DFT results

Formula, Case, Functional, Remark, Adsorption energy of the reacted state relative to the gas-phase molecule (negative if exothermic) [eV]
"Sn(NMe2)4 adsorbed on Si(100)-(2×1), with one H on each dimer atom", "coverage 0.85 per nm², reacted: split into SnC6H18N3 (on Si) and C2H6N (on Si), 1 Sn-N bond opened", r2SCAN+rVV10, not checked against measurements; other products may be lower, -1.19